An oxygen divacancy (v_{O}–v_{O}) in polar orthorhombic hafnium oxide [Pca2₁] (charge -1, spin 1/2, on the O site with 4 Hf at a mean 2.18 Å and the O site with 4 Hf at a mean 2.18 Å, about C1 symmetry, nucleus: Hf with 5 O at 2.10 to 2.23 Å, with the most spin) was studied in HSE06 (remark: hardly checked against measurements for such a metal; this charge is never the stable one; the electron may be partly the host's own; the orbital term is left out, and may be large; the isotropic part lacks core polarization), where its smallest-magnitude principal value of the ¹⁷⁷Hf hyperfine tensor equals -9.82 MHz, its ¹⁷⁷Hf HFC principal value A_ii (second largest in magnitude) equals -19.2 MHz and its largest-magnitude principal value of the ¹⁷⁷Hf hyperfine tensor equals -33.5 MHz.